Calculated properties

| formula | symmetry | case | theory | remark | result |
|---|---|---|---|---|---|
| YbFe2Ge2 | I4/mmm | (103) face, Fe termination above Ge | DFT-r2SCAN | - | E_surf 1.14 J/m^2 |
| stannite Cu2HgGeS4 | - | (001) face, a half layer of Cu termination above 2 S | DFT-r2SCAN | - | theoretical surface bandgap E_g 0.31 eV |
| CsAgO | I4/mmm | O_{i} | DFT-HSE06 | further charges may be stable | E(0/-1) - E_VBM 1.42 eV; E_CBM - E(0/-1) 1.33 eV; E(-1/-2) - E_VBM 2.65 eV; E_CBM - E(-1/-2) 0.10 eV |
| Bi14Mo5O36 | C2 | (100) face, O termination above Bi, O and MoO2, from the bulk band edges | DFT-r2SCAN | - | electron affinity 3.79 eV |
| Ca2IBr3 | R-3m | - | r2SCAN+rVV10 | - | E_f -2.18 eV per atom |
| HgGa4Sb4Te | R3m | (0001) face, a half layer of Hg termination above Te, from the bulk band edges | DFT-HSE06 | - | valence band maximum below the vacuum level 4.85 eV |
| hafnium triselenide (HfSe3) | P2_1/m | (100) face, Se termination above Se and Hf | r2SCAN+rVV10 | - | E_surf 0.37 J/m^2 |
| ScRuSn | I4/mmm | (103) face, Sn termination above Ru | DFT-r2SCAN | - | electron work function 4.22 eV |
| V2O3(SeO4)2 | C2/c | Ti_{V}, in equilibrium with the phases into which the crystal would decompose | r2SCAN with HSE06 band edges | further charges may be stable | defect formation enthalpy with the Fermi energy at midgap 1.34 eV |
| half-Heusler ScPtSb | F-43m | neutral Sc vacancy, Sc-rich | DFT-r2SCAN | - | unrelaxed defect formation energy 4.17 eV |
| β-molybdenum ditelluride | - | dilute Mg dopant | r2SCAN+rVV10 | it replaces Mo | heat of solution ΔH_sol at the solubility limit 2.09 eV; relaxation volume ΔV_rel 8.7 Å³ per solute atom |
| cadmium telluride (CdTe) | - | cadmium-vacancy-assisted migration of cadmium-site aluminum, 1- charge state | RPA+ on r2SCAN's orbitals | this method missed its lab check | three-dimensional diffusion barrier 1.74 eV |